Calculated properties

K2CuMgBr5 (Cmc2_1, No. 36)
functional: r2SCAN+rVV10 shifted to the HSE06 gap
zero-frequency electronic refractive index: 1.78
clamped-ion dielectric permittivity ε(∞): 3.16
optical constant n at 589 nm: 1.81
Δn (long-wavelength limit): 0.025
Δn(589 nm): 0.030
constringence: 34

RbBr2F (P4/mmm, No. 123)
functional: r2SCAN+rVV10 shifted to the HSE06 gap
zero-frequency electronic refractive index: 1.86
clamped-ion dielectric permittivity ε(∞): 3.45
optical constant n at 589 nm: 1.94
Δn (long-wavelength limit): 0.805
Δn(589 nm): 0.974
direct absorption onset at α = 1 μm⁻¹: 4.02 eV

Cs3MgCd2Cl9 (P-3m1, No. 164)
functional: r2SCAN+rVV10 shifted to the HSE06 gap
zero-frequency electronic refractive index: 1.77
clamped-ion dielectric permittivity ε(∞): 3.13
optical constant n at 589 nm: 1.80
Δn (long-wavelength limit): 0.000
Δn(589 nm): 0.001
constringence: 37

Tl2Ag2USe4 (C2/m, No. 12)
functional: r2SCAN+rVV10 shifted to the HSE06 gap
zero-frequency electronic refractive index: 2.87
clamped-ion dielectric permittivity ε(∞): 8.24
optical constant n at 589 nm: 3.23
Δn (long-wavelength limit): 0.112
Δn(589 nm): 0.186
direct absorption onset at α = 1 μm⁻¹: 1.86 eV